DFT results

Compound & Space group & Theory & Result \\
\hline
LaIr$_2$Ga$_2$ & I4/mmm & r2SCAN & elastic tensor component C$_{11}$ 210 GPa; elastic tensor component C$_{12}$ 100 GPa; elastic tensor component C$_{13}$ 87.1 GPa; elastic tensor component C$_{33}$ 184 GPa; elastic tensor component C$_{44}$ 58.1 GPa; elastic tensor component C$_{66}$ 79.0 GPa \\
K$_2$Cu(SeO$_4$)$_2$ & P$\bar{1}$ & r2SCAN+U & mean local plus induced spin moment per Cu atom 1 μB \\